Computed values

| crystal | symmetry | functional | result |
|---|---|---|---|
| orthorhombic Ba(AsF3)(AsF6)2 | P212121, No. 19 | DFT-r2SCAN | average Ba Bader charge 1.82 e; average As Bader charge 2.88 e; average F Bader charge -0.70 e |
| tetragonal Mg2PdAu | P4/mmm, No. 123 | DFT-r2SCAN | λ at the reflectance dip 560 nm; reflectivity at the bottom of the spectral dip 67 % |
| orthorhombic Cu2HgSnTe2S2 | Fmm2, No. 42 | r²SCAN+rVV10 | Im ε_inter at ħω = 3 eV 6.6; Im ε_inter at ħω = 5 eV 8.8 |
| Pt2NbAl | P4/mmm | DFT-r2SCAN | heat of formation -0.88 eV/atom |